## HfCoNiSi<sub>2</sub> (I-4m2), Ga replacing Si, 1 in 10
GGA-PBEsol results
unit cell dimension a: 3.692 angstrom
unit-cell edge length c: 9.689 angstrom
⟨d<sub>NN</sub>⟩ (dopant site, 5-fold coordination): 2.315 angstrom
change in average atomic volume: 0.673 %

## Ag3O4 (P21/c), (010) surface, 9.2 Å film
GGA-PBEsol results
work function φ: 6.14 eV

## VInB2O6 (R-3), Ti substituting for V, 1 in 4
GGA-PBE results
maximum spin magnetic moment on a single atom: 1.994 Bohr magnetons

## Mo<sub>6</sub>PtAl (Pm-3), neutral Pt antisite on the Al site, 32-atom cell, from the pure elements
SevenNet-0 (machine-learned potential) results
formation energy: 0.34 eV

## WNbO4 (Cmmm), (010) surface, 14.1 Å film
GGA-PBE results
DOS within ~0.2 eV of E<sub>F</sub>: 0.491 states/eV per atom

## NbW<sub>2</sub>Mo<sub>2</sub> (C2/m), (100) facet, 13.1 Å film
GGA-PBE results
calculated energy band gap: 0.00 eV

## InGa<sub>3</sub>Te<sub>2</sub>Se<sub>2</sub> (P3m1), Hg replacing Ga (site 2 of 3), 1 in 12
LDA results
remark: doubtful: it includes the strain energy of another functional's geometry
ΔE<sub>sub</sub>: 0.70 eV

## Pb2Ti2P3F3 (P2/m)
GGA-PBEsol results
unit cell dimension a: 3.916 angstrom
b lattice parameter: 8.926 angstrom
unit-cell edge length c: 4.951 angstrom

## CsKPdBr<sub>4</sub> (Pmmm), neutral K-site vacancy, 28-atom cell, from the pure elements
r²SCAN results
remark: doubtful: it includes the strain energy of another functional's geometry
formation energy: 4.74 eV

## B20 PtGa
PET-MAD-S 1.6 (machine-learned potential) results
atomic volume: 14.9 Å3/atom

## YNbO4 (P2/c), (001) surface, 10.5 Å film
HSE06@PBE results
EA: 2.87 eV

## Mg<sub>2</sub>Br<sub>3</sub>Cl, isolated sheet
GGA-PBEsol results
mean 2D Young's modulus: 28.50 N/m
enthalpy of mixing from the two-dimensional end members MgCl<sub>2</sub> and MgBr<sub>2</sub> of the same structure type: 12.16 meV atom⁻¹

## ScGa<sub>2</sub>AlO<sub>6</sub> (R3)
LAK results
remark: doubtful
harmonic average of the effective mass of holes over crystal directions: 2.497 m₀

## PdNi (R-3m), (10-10) facet, 4.7 Å film
GGA-PBE results
⟨d<sub>NN</sub>⟩: 2.466 angstrom
vertical distance between the film's topmost and bottommost nuclei: 3.538 angstrom
shortest interatomic contact: 2.397 angstrom

## CdHgTe<sub>2</sub> (R3m), (11-20) facet, 7.1 Å film
HSE results
calculated energy band gap: 1.66 eV

## Cu<sub>3</sub>Sn (P6<sub>3</sub>/mmc), (0001) facet, 4.2 Å film
LDA results
DOS within ~0.2 eV of E<sub>F</sub>: 0.479 states/eV per atom

## NbW<sub>3</sub>Si<sub>3</sub>Ge (Pmm2)
GGA-PBE results
atomic volume: 15.4 Å3/atom

## NiCu<sub>2</sub> (Fm-3m), (111) facet, 9.5 Å film
LDA results
work function φ: 5.45 eV

## ZrRuP (Pnma)
revPBE results
DOS within ~0.4 eV of E<sub>F</sub>: 0.551 states/eV per atom

## PdTeSe (P3m1), neutral H interstitial, 27-atom cell, from the pure elements
GGA-PBE results
formation energy: 0.71 eV

## manganese bismuthide (P6<sub>3</sub>/mmc), (10-10) facet, 11.0 Å film
GGA-PBEsol results
work function φ: 4.32 eV

## Ta<sub>2</sub>Ga<sub>3</sub> (P4/m)
GGA-PBE results
unit cell dimension a: 6.416 angstrom
unit-cell edge length c: 4.025 angstrom
density: 11.45 g/cc
⟨d<sub>NN</sub>⟩: 2.676 angstrom
shortest interatomic contact: 2.648 angstrom

## NiAs-type zirconium monotelluride, Hf replacing Zr, 1 in 18
revPBE results
DOS within ~0.4 eV of E<sub>F</sub>: 0.414 states/eV per atom

## ZrTiSi<sub>4</sub> (Pm)
GGA-PBEsol results
atomic volume: 15.1 Å3/atom